{"compound": "germanane (germanium monohydride)", "space_group": "P-3m1", "method": "hybrid DFT (HSE06)", "calculated E_gap [eV]": 1.75}
{"compound": "Ba6V4SeS15", "space_group": "R3m", "method": "hybrid DFT (HSE06)", "calculated E_gap [eV]": 2.13}
{"compound": "Pt2HfS4", "space_group": "I41/a", "method": "r2SCAN+rVV10", "calculated E_gap [eV]": 0.73}
{"compound": "KCaWReO8", "space_group": "P2/c", "method": "an optimally tuned hybrid with spin-orbit coupling", "calculated E_gap [eV]": 5.70}
{"compound": "LuB2C2", "space_group": "P4/mbm", "method": "DFT (r2SCAN)", "calculated E_gap [eV]": 0.00, "experiment": "LuB2C2 (phase not stated): band gap 0 eV (a metal, no gap)"}
{"compound": "EuNiIn4", "space_group": "Cmcm", "method": "DFT (r2SCAN)", "calculated E_gap [eV]": 0.00}
{"compound": "YBeSiN3", "space_group": "Cc", "method": "DFT (r2SCAN)", "calculated E_gap [eV]": 2.07}
{"compound": "aragonite-type barium carbonate", "method": "DFT (r2SCAN)", "calculated E_gap [eV]": 5.00}
{"compound": "ThFe4Sb12", "space_group": "Im-3", "method": "DFT (r2SCAN)", "calculated E_gap [eV]": 0.58}
{"compound": "zinc acetylide", "space_group": "P42/mnm", "method": "DFT (r2SCAN)", "calculated E_gap [eV]": 3.15}
{"compound": "RbGeI3", "space_group": "Pna21", "method": "hybrid DFT (HSE06)", "calculated E_gap [eV]": 1.96}
{"compound": "GaN", "space_group": "P42/mnm", "method": "hybrid DFT (HSE06)", "calculated E_gap [eV]": 3.16, "experiment": "GaN (hexagonal): band gap 3.4 eV (298 K, direct, approximate)"}
{"compound": "cesium stannate", "space_group": "C2/m", "method": "DD-RSH-CAM with spin-orbit coupling", "calculated E_gap [eV]": 6.30}
{"compound": "Cs2LuGaO4", "space_group": "P1", "method": "r2SCANh", "calculated E_gap [eV]": 4.06}
{"compound": "Nd2NiRh3Ge4", "space_group": "P-4m2", "method": "DFT (r2SCAN)", "remark": "4f levels left out", "calculated E_gap [eV]": 0.00}
{"compound": "LiGe", "space_group": "Cmcm", "method": "rev-vdW-DF2", "calculated E_gap [eV]": 0.00}